- decomposition of adsorbed CH$_{3}$C(C)CHC(C)CH$_{3}$ to adsorbed CH$_{3}$C(C)CH and adsorbed CH$_{3}$CC on the Ru(0001) surface: harmonic transition-state theory on r²SCAN+rVV10//rev-vdW-DF2 (remark: the same calculation in rev-vdW-DF2 missed its lab check on barriers) decadic logarithm of the forward rate coefficient in s⁻¹ at 200 °C -2.0, decadic logarithm of the forward rate coefficient in s⁻¹ at 300 °C 0.7, decadic logarithm of the forward rate coefficient in s⁻¹ at 400 °C 2.6, log10 of the site-normalized backward rate constant in s⁻¹ at unit coverages, 300 °C 2.7
- decomposition of surface-bound BH$_{2}$Cl to surface-bound BH$_{2}$ and chlorine adatom on Mo(110): harmonic transition-state theory on r²SCAN+rVV10//rev-vdW-DF2 (remark: the same calculation in rev-vdW-DF2 missed its lab check on barriers; the saddle has no imaginary mode on a rigid slab) decadic logarithm of the forward rate coefficient in s⁻¹ at 200 °C 11.6, decadic logarithm of the forward rate coefficient in s⁻¹ at 300 °C 11.8, decadic logarithm of the forward rate coefficient in s⁻¹ at 400 °C 12.0, log10 of the site-normalized backward rate constant in s⁻¹ at unit coverages, 300 °C 1.9, log10 of the reaction probability per gas-surface collision at 300 °C 0.0